Simulation summary

With r2SCAN meta-GGA, we obtain for orthorhombic InSb in No. 63 a maximum distance from Sb to its first-shell neighbors of 4.052 Å. With DFT (PBEsol), we obtain for orthorhombic AgGe2As3 in No. 44 a near-Fermi-level density of states (DOS, window half-width ≈ 0.2 eV) of 0.164 states/eV per atom. With PET-OMat-S (machine-learned potential), we obtain for tetragonal V2Au3Zn in No. 123 (remark: not the ground state) a Voigt–Reuss–Hill shear modulus of 43.46 GPa, a Young's modulus E in the Hill approximation of 116.9 GPa, a second-order elastic constant C11 of 150.7 GPa, a second-order elastic constant C12 of 105.4 GPa, a second-order elastic constant C13 of 110.9 GPa and a second-order elastic constant C33 of 179.4 GPa. With DFT-LDA, we obtain for monoclinic CrAu5 in No. 12 a net spin moment of 0.00 Bohr magnetons per atom. Calculations on cubic Ag3PS4 in No. 215 with DFT (PBEsol) yield an enthalpy of formation of -0.15 eV atom⁻¹. With M06-2X, we obtain for HfSn3S7Se in R3m a calculated energy gap of 4.00 eV. Calculations on 2H-WTe2 (pressurized to 1 GPa) with DFT-LDA yield an atomic volume of 23.4 A^3/atom. With PET-OMat-S (machine-learned potential), we obtain for trigonal PtNi3Ge2 in No. 156 an atomic volume of 13.1 A^3/atom.